Calculated properties

crystal, symmetry, case, theory, remark, result
TiMo5, "C2/m, monoclinic", -, r2SCAN meta-GGA, -, volume 15.6 Å³ per atom
R-3m RbDyO2(0001) on R-3m Al4C3(0001), -, -, r²SCAN+rVV10 with HSE06 band edges, 4f levels left out, valence offset (film less substrate) 1.64 eV; conduction offset (film less substrate) 4.54 eV
"CuGaSe2(101) (I-42d)/BaZnO2(10-12) (P3_121), coincidence cell 2", -, -, r²SCAN+rVV10, -, work of separation 1.55 J/m²; shortest distance across 1.81 Å; interface dipole 1.19 eV
F-43m ZnSe(110) on Pnma La2TiO5(001), -, -, r²SCAN+rVV10 with HSE06 band edges, -, valence offset (film less substrate) 1.85 eV; conduction offset (film less substrate) -0.908 eV
CaAuIn, "Pnma, orthorhombic", -, r2SCAN meta-GGA, -, shear modulus 24 GPa; Young's modulus 64 GPa
Zr3GaN, Cmcm, (010) surface, r2SCAN meta-GGA, -, surface energy 2.18 J/m²
R-3m KHoS2(0001) on P-3m1 MgAl2C2(0001), -, -, r²SCAN+rVV10 with HSE06 band edges, 4f levels left out, valence offset (film less substrate) 1.87 eV; conduction offset (film less substrate) 2.52 eV
YNiSb(110) (F-43m)/SnO2(110) (P4_2/mnm), -, -, r²SCAN+rVV10 with HSE06 band edges, -, valence offset (film less substrate) 3.29 eV; conduction offset (film less substrate) 0.842 eV